Computed values

We ran r2SCAN+rVV10 on a surface Hf atom (bonded to 5 O and F, and to F of the adsorbate; 3.3 Å below the adsorbate-free surface's top heavy atom) beside intact adsorbed MoF6 on amorphous HfO2 with a surface fluorine density of 6.7 nm⁻² (adsorbed at an areal density of 0.84/nm²) (remark: one small patch, and a learned potential made the glass; the surface is metastable, as it has a lower form; a bond of the surface opens) and found that its minimum Hf–O bond length is 1.99 Å, its longest Hf-O bond distance is 2.31 Å, its d(Hf–F) is 2.18 Å and its surface–adsorbate Hf–F bond length is 2.14 Å.